{"formula": "amorphous In-Ga-Zn oxide (In:Ga:Zn = 10:1:1)", "case": "O atom (bonded to 2 In, 1 Ga and 1 Zn; 2.78 Å from the defect) at an O vacancy holding two H (charge +2; as one H on metal and a hydroxyl; the missing O was bonded to 3 In and 1 Zn; nearest metals In at 1.9 Å, In at 2.3 Å, Zn at 2.6 Å, In at 2.8 Å and In at 3.4 Å)", "xc": "LAK on r2SCAN geometries", "remark": "such values missed their lab check; a learned potential made the glass", "C_Q(¹⁷O) [MHz]": -3.04}
{"formula": "isolated neutral K–Y diatomic system", "case": "lowest electronic state found, relative to the separate atoms", "xc": "scalar-relativistic LDA", "remark": "not checked against measurements", "interatomic potential at 0.25 Å [eV]": 8027.7, "interatomic potential at 0.3 Å [eV]": 5269.4, "interatomic potential at 0.35 Å [eV]": 3671.5, "interatomic potential at 0.4 Å [eV]": 2586.8, "interatomic potential at 0.45 Å [eV]": 1833.8, "interatomic potential at 0.5 Å [eV]": 1340.5}
{"formula": "gas-phase ion-pair formation e⁻ + InMe2(OMe) → InMe2⁺ + OCH3⁻ + e⁻", "xc": "ωB97M-V//ωB97X-D3(BJ)", "remark": "not checked against measurements", "reaction threshold energy from thermochemistry at 0 K [eV]": 7.70}
{"formula": "the gas-phase dissociative ionization e⁻ + SnCl3(O2CH) → SnCl2(O2CH) + Cl⁺ + 2 e⁻", "xc": "B2GP-PLYP-D3(BJ)//ωB97X-D3(BJ)", "remark": "not checked against measurements", "reaction threshold energy from thermochemistry at 0 K [eV]": 16.33}
{"formula": "InGaZnO4 (amorphous, quench rate = 270 K/ps)", "case": "Zn atom (bonded to 4 O; 3.88 Å from the defect) at an O vacancy holding one H (charge -1; as H on metal; the missing O was bonded to 1 In, 1 Ga and 1 Zn; nearest metals Zn at 1.6 Å, In at 2.0 Å, Ga at 2.5 Å, Zn at 3.1 Å and Zn at 3.5 Å)", "xc": "HSE06 on r2SCAN geometries", "remark": "such values missed their lab check; a learned potential made the glass; it may ionize in a larger cell; metals trap two of the electrons, and in HSE06 such forms are almost never as stable as charge +1; includes a lasting rearrangement of the glass; the sign means little, as η is near 1", "zinc-67 quadrupolar coupling C_Q [MHz]": 30.1}
{"formula": "Si4O5N2/Si(001) stack", "case": "Si atom (bonded to 4 Si at 2.34 to 2.58 Å; 0.7 Å from the defect's centre; 4.5 Å into the Si from the interface) at a Si vacancy (charge -1; spin moment 1 μB; 5.1 Å into the Si from the interface) in a stack", "xc": "PBEsol ΔSCF on HSE06 geometries", "remark": "atoms' shifts narrowly missed their lab check; one small model of the interface; atoms move off their sites; the defect has rebonded away from its first site; includes a move of the unpaired electrons, which photoemission may not show; the frozen core made Si's shifts 12% too large in test molecules", "final-state contribution to the Si 2p core-level shift relative to the mean line inside defect-free Si [eV]": -0.25}
{"formula": "carbon", "sg": "Fd-3m", "case": "γ-line for a rigid shift of 1/2[1-10] on the (111) plane, in the shuffle set, with 10×10²⁰ free electrons per cm³", "xc": "r2SCAN", "remark": "not checked against measurements", "unstable stacking fault energy γ_usf with relaxation only normal to the slip plane [mJ/m²]": 8228, "u_max/u_slip on the γ-line, with relaxation only perpendicular to the slip plane": 0.5, "theoretical shear strength from the maximum slope of the γ-surface slip path, with relaxation only perpendicular to the slip plane [GPa]": 108.28}
{"formula": "reaction W((CH3)3CN)2(N(CH3)2)2* → W(CH3C(CH2)(CH3)N)((CH3)3CN)(N(CH3)2)2* + H* on W(110)", "xc": "r2SCAN+rVV10//rev-vdW-DF2", "remark": "this method puts whole depositions too far uphill", "surface reaction energy ΔE, each adsorbate in its own cell [eV]": -0.81}
{"formula": "bare Si(001)-2×1", "case": "band of the symmetric Si-H stretch of SiH3 bonded to Ge (one mode per cell) at the reacting site after the step SiH4(g) → SiH3* + H* (at neighbouring atoms of two dimers in one row (bare Ge and bare Ge)), 2.4 nm² cell", "xc": "r2SCAN+rVV10", "remark": "the product may have lower forms", "bond length averaged over the stretching bonds [Å]": 1.483, "bond-parallel Cartesian force constant k_∥ between the two bonded atoms [eV/Å²]": 16.9}
{"formula": "unsupported 6-cation-layer ZrO2 (110) slab cleaved from the tetragonal P42/nmc phase", "case": "indexed on a 3.6 × 3.6 × 5.2 Å cell, with 1 × (O replaced by 2 F) on each face per 26 Å² cell", "xc": "r2SCAN+rVV10", "remark": "not checked against measurements; it may have no barrier to the lower form; only metastable", "average bond length of 2-fold coordinated F at the surface with the higher vacuum level [Å]": 2.15, "average Bader charge of 2-fold cation-coordinated fluorine at the higher-vacuum-level surface [e]": -0.76, "average bond length of 2-fold coordinated O at the surface with the higher vacuum level [Å]": 1.96, "average Bader charge of 2-fold cation-coordinated oxygen at the higher-vacuum-level surface [e]": -1.18, "average bond length of 3-fold coordinated O at the surface with the higher vacuum level [Å]": 2.16, "average Bader charge of 3-fold cation-coordinated oxygen at the higher-vacuum-level surface [e]": -1.36}
{"formula": "reaction Rh(cod)(Cp)* → Rh(cyclo[CCH2CH2CHCHCH2CH2CH])(Cp)* + H* on Rh(211)", "case": "cod: 1,5-cyclooctadiene", "xc": "harmonic transition-state theory on optB88-vdW//rev-vdW-DF2", "remark": "the same calculation in rev-vdW-DF2 missed its lab check on barriers", "lg(k_fwd/s⁻¹) at 200 °C": 9.5, "lg(k_fwd/s⁻¹) at 300 °C": 10.2, "lg(k_fwd/s⁻¹) at 400 °C": 10.6, "log10(k_rev/s⁻¹) at 300 °C, per site at unit coverages": -4.4, "reactive sticking coefficient at 300 °C (log10)": 0.0}
{"formula": "molybdenum disilicide", "sg": "I4/mmm", "case": "suspended (101)-oriented film, 0.59 nm in thickness,, 6 atomic layers, both faces Si-terminated and cut 0.99 Å above the next Mo layer, with 7.4 O atoms/nm² adsorbed in an ordered layer on the top face", "xc": "PBEsol on rescaled r2SCAN geometries", "remark": "this method missed its lab check on elements' work functions", "WF (avg. of top and bottom faces) [eV]": 5.69}